crystal	case	method	remark	activation energy of non-dissociative desorption at 250 °C (Arrhenius) [eV]	lg(k<sub>des</sub>/s⁻¹), molecular desorption, T = 150 °C	lg(k<sub>des</sub>/s⁻¹), molecular desorption, T = 250 °C	lg(k<sub>des</sub>/s⁻¹), molecular desorption, T = 350 °C
a-HfO<sub>2</sub> with an OH site density of 6.7 sites/nm²	HfCl4 adsorbed on a full inhibitor layer of hexafluoroacetylacetone (enol) (bound by Hhfac + OH* → C5HO2F6* + H2O; 2.5 per nm²), less one molecule per cell,, A = 1.19 nm² per cell	transition-state theory on rev-vdW-DF2//r2SCAN+rVV10	not checked against measurements; one patch of a glass that a learned potential made; the reference layer relaxed to a lower form; with estimated vibrations	1.04	4.8	7.1	8.7